r²SCAN run on Mn2Al3 (space group I4/mmm) finished: largest atomic moment = 3.07 μB, magnetisation = 0.00 T, size of the spin polarisation at Fermi level = 0.00 %, lead of parallel spins over the best other order = -28 meV per magnetic atom
r²SCAN run on CsHf2N3 (space group P-3m1, no. 164) finished: formation energy = -1.47 eV per atom
r²SCAN run on ZrNTe (space group R-3m, no. 166) finished: formation energy = -1.33 eV per atom
the study of adsorption in HSE06 (starting from r2SCAN+rVV10's structures) run on ordered Ba0.25Sr0.75Te0.5Se0.5 (space group P4/nmm, no. 129), (001) slab finished: adsorption energy of S by HSE06 = 0.48 eV
r2SCAN+U+rVV10 run on monoclinic copper monoxide, (11-3) slab finished: surface energy = 1.55 J/m²
r²SCAN run on Ba3Cu2Sc2O5Se2 (space group I4/mmm, no. 139) finished: volume = 17.3 Å³ per atom
RPBE run on Pt4AsTe3 (space group R-3m, no. 166), (0001) slab finished: adsorption energy of H by RPBE = 0.37 eV
DD-RSH-CAM with spin-orbit coupling run on HgBeS2 (space group I-42d, no. 122) finished: computed band gap = 2.84 eV
a learned potential, on a structure that the potential relaxed and DFT didn't run on Na2Mg5Al18O32F2 (space group R-3m, no. 166) finished: volume by a learned potential, on a structure that it relaxed and DFT didn't = 10.39 Å³ per atom, formation energy by a learned potential, on a structure that it relaxed and DFT didn't = -3.387 eV per atom, energy above rivals by a learned potential, on a structure that it relaxed and DFT didn't = 33 meV per atom
r²SCAN run on BaLa3Al4O12 (space group Im-3m, no. 229) finished: density = 6.38 g/cm³, energy above competing phases = 55 meV/atom, cohesive energy = 6.51 eV/atom, states at Fermi level = 0.43 per eV per atom
r2SCAN+U run on CuZnVO4 (space group Imma, no. 74) (remark: the magnetic order is undecided) finished: net magnetic moment = 0.00 μB per atom
r2SCANh run on LiHf2N3 (space group C2/m, no. 12) finished: volume = 11.3 Å³ per atom
r2SCAN+U run on Ti5IrO12 (space group F222) finished: density = 4.95 g/cm³
r²SCAN run on Rh3Sn (space group P63/mmc, no. 194) finished: volume = 15.1 Å³ per atom
r²SCAN run on Hf4TaGe3 (space group I4/mcm) finished: density = 12.61 g/cm³, energy above competing phases = 46 meV/atom, cohesive energy = 6.30 eV/atom, states at Fermi level = 0.54 per eV per atom
PBE0 run on ScAl3O6 (space group Pna21, no. 33) finished: computed least direct gap = 7.73 eV, density = 3.77 g/cm³, energy above competing phases = 33 meV/atom